{"formula": "Si4CGe3", "sg": "P-4m2", "case": "neutral Si vacancy (next to 4 Ge), 64-atom cell", "xc": "r²SCAN", "electronic density of states near the Fermi level (within about 0.4 eV) [states/eV per atom]": 0.081}
{"formula": "Mn4VHf", "sg": "F-43m, cubic", "case": "zirconium incorporated on the hafnium sublattice (Zr_{Hf}), 1-in-4 replacement", "xc": "GGA-PBEsol", "electronic density of states near the Fermi level (within about 0.4 eV) [states/eV per atom]": 1.438, "near-EF spin polarization [%]": 7.54, "total magnetization of the cell [μB]": 8.264, "maximum atom-resolved spin moment [μB]": 0.565}
{"formula": "InTi2N MAX phase", "case": "tantalum incorporated on the titanium sublattice (Ta_{Ti}), 1-in-16 replacement", "xc": "TM", "electronic density of states near the Fermi level (within about 0.4 eV) [states/eV per atom]": 0.512}
{"formula": "ScCu2Si", "sg": "Cmcm", "case": "neutral Si vacancy, 32-atom cell", "xc": "r²SCAN", "electronic density of states near the Fermi level (within about 0.4 eV) [states/eV per atom]": 0.416}
{"formula": "TiNbGaAl", "sg": "Pmmm", "xc": "LDA", "electronic density of states near the Fermi level (within about 0.4 eV) [states/eV per atom]": 0.576}
{"formula": "ZnPt2Sc", "sg": "I4/mmm, tetragonal", "case": "neutral zinc-on-scandium antisite defect (Zn_{Sc}), supercell of 32 atoms", "xc": "HSE", "electronic density of states near the Fermi level (within about 0.4 eV) [states/eV per atom]": 0.233}
{"formula": "CoLaGe", "sg": "P4/nmm, tetragonal", "xc": "GGA-PBEsol", "electronic density of states near the Fermi level (within about 0.4 eV) [states/eV per atom]": 0.781, "near-EF spin polarization [%]": 10.53, "maximum atom-resolved spin moment [μB]": 0.471}
{"formula": "AlMn4Ge", "sg": "Pmc21, orthorhombic", "xc": "HSE", "electronic density of states near the Fermi level (within about 0.4 eV) [states/eV per atom]": 0.357, "near-EF spin polarization [%]": -27.41, "maximum atom-resolved spin moment [μB]": 4.184}
{"formula": "TaHfS2Se2", "sg": "P3m1, trigonal", "case": "neutral selenium-on-sulfur antisite defect (Se_{S}) (next to 3 Ta), supercell of 24 atoms", "xc": "r²SCAN+D3(BJ)", "electronic density of states near the Fermi level (within about 0.4 eV) [states/eV per atom]": 0.330}
{"formula": "Heusler Co2MnGe", "case": "cadmium incorporated on the manganese sublattice (Cd_{Mn}), 12.5% Cd doping", "xc": "r²SCAN", "electronic density of states near the Fermi level (within about 0.4 eV) [states/eV per atom]": 0.455, "near-EF spin polarization [%]": 31.99, "total magnetization of the cell [μB]": 35.72, "maximum atom-resolved spin moment [μB]": 3.282}
{"formula": "InPt2Ca2", "sg": "C2/c, monoclinic", "xc": "r²SCAN+SOC", "electronic density of states near the Fermi level (within about 0.4 eV) [states/eV per atom]": 0.364}
{"formula": "ZnMn2C", "sg": "R-3m, rhombohedral", "xc": "r²SCAN", "electronic density of states near the Fermi level (within about 0.4 eV) [states/eV per atom]": 0.426, "near-EF spin polarization [%]": -34.38, "maximum atom-resolved spin moment [μB]": 2.574}